Formula & Theory & Remark & Result \\
\hline
η′-Cu$_{6}$Sn$_{5}$(100) grown on cubic InP(110) & r2SCAN+rVV10 & this method failed a lab check: work of separation & work of separation 1.28 J/m² \\
fcc Au(110) grown on tetragonal BaTiO$_{3}$(110), fit 2 & r2SCAN+rVV10 & this method failed a lab check: work of separation & work of separation 0.880 J/m² \\
Sb(0001) in contact with A-type sesquioxide-structured La$_{2}$O$_{3}$(0001) & r2SCAN+rVV10 & this method failed a lab check: a work of adhesion's change between two substrates & work of separation 0.320 J/m²; work of adhesion (at most twice the metal's surface energy) 0.325 J/m²; contact angle 85.4 degrees \\
cubic Pd$_{3}$Sn(110) grown on α-Po(110) & r2SCAN+rVV10 & - & work of separation 2.21 J/m²; shortest distance across 2.74 Å; contact potential -0.267 eV \\
Sr3Nb on amorphous ZrO2 & r²SCAN & a learned potential made the glass; this method failed a lab check: effective work function on HfO₂ & effective work function 3.55 eV \\
HfSeS/antimonene bilayer & r2SCAN+rVV10 with HSE06 band edges & - & electron barrier from the lower sheet into the upper -1.18 eV \\
orthorhombic ScAlN$_{2}$(100) [wurtzite (11-20)] grown on hexagonal K$_{3}$As(0001) & r2SCAN+rVV10 & - & work of separation 0.460 J/m²; shortest distance across 2.60 Å; interface dipole 1.08 eV \\
trigonal CaMg$_{2}$Bi$_{2}$(0001) grown on cubic InP(110) & r2SCAN+rVV10 with HSE06 band edges & - & valence offset (film less substrate) 1.28 eV; conduction offset (film less substrate) 0.473 eV \\
Cmcm ZrSi(010) on Im-3m W(110) & r2SCAN+rVV10 & - & work of separation 5.21 J/m²; shortest distance across 2.50 Å; contact potential -0.417 eV \\
fcc Ag(111) grown on rhombohedral CaPtF$_{6}$(01$\bar{1}$2) & r2SCAN+rVV10 & - & shortest distance across 2.23 Å; interface dipole -3.42 eV \\
orthorhombic Mo$_{2}$C(010) grown on monoclinic Ta$_{2}$O$_{5}$(110) & r2SCAN+rVV10 & - & shortest distance across 2.07 Å; interface dipole 0.643 eV \\
cubic SiGe(110) grown on cubic Ge(110) & r2SCAN+rVV10 & - & work of separation 2.87 J/m²; shortest distance across 2.40 Å; interface dipole 0.0213 eV \\
Pmmn Ag3Sn(100) on Pmc21 AlGaN2(010) [wurtzite (10-10)] & r2SCAN+rVV10 & - & shortest distance across 2.18 Å; interface dipole -0.0855 eV \\
Fm-3m Pd(100) on Pnma LaScO3(100) & r2SCAN+rVV10 & this method failed a lab check: work of separation & work of separation 1.59 J/m² \\
R-3 Ba2BiSbO6(10-14) on I-42d CuInS2(101) & r2SCAN+rVV10 with HSE06 band edges & - & valence offset (film less substrate) -0.988 eV; conduction offset (film less substrate) 0.525 eV \\
Sn(101)/ML MoS$_{2}$ junction & r2SCAN+rVV10 with HSE06 band edges & this method failed a lab check: a barrier's change between two contacts, against spectra & electron barrier 0.343 eV; hole barrier 1.73 eV \\
NbS$_{2}$/ML Bi$_{2}$Te$_{3}$ junction & r2SCAN+rVV10 with HSE06 band edges & this method failed a lab check: a barrier's change between two contacts, against spectra & hole barrier 0.168 eV \\
cubic ZrN(100) grown on cubic LaAlO$_{3}$(100), fit 2 & r2SCAN+rVV10 & - & shortest distance across 2.03 Å; interface dipole -0.270 eV \\
tetragonal MoO$_{2}$(001) grown on cubic Li$_{2}$S(111) & r2SCAN+rVV10 & this method failed a lab check: work of separation & work of separation 1.34 J/m² \\
HfO$_{2}$(010) (Pbca) grown on cubic Li$_{2}$Se(111) & r2SCAN+rVV10 with HSE06 band edges & - & valence offset (film less substrate) -2.75 eV; conduction offset (film less substrate) -0.412 eV \\
hexagonal InGaO$_{3}$(0001) grown on tetragonal Bi$_{2}$O$_{2}$Te(112) & r2SCAN+rVV10 with HSE06 band edges & - & valence offset (film less substrate) -2.77 eV; conduction offset (film less substrate) 0.325 eV \\
I41/amd Sn(110) on F-43m TaRuSb(110) & r2SCAN+rVV10 & this method failed a lab check: work of separation & work of separation 2.17 J/m² \\
cubic CaS(100) grown on tetragonal AgLaOS(102) & r2SCAN+rVV10 with HSE06 band edges & - & valence offset (film less substrate) -0.657 eV; conduction offset (film less substrate) 0.345 eV \\
RuAl(110)/ML ZrNCl junction & r2SCAN+rVV10 with HSE06 band edges & this method failed a lab check: a barrier's change between two contacts, against spectra & electron barrier 0.167 eV; hole barrier 2.71 eV \\